Mn₂CoSn [No. 216]; DFT (r2SCAN) (remark: doubtful: the run may have ended in a false, metastable or unconverged electronic or spin state); spin polarisation near the Fermi level 44.62 %; largest spin moment on one atom 3.921 μB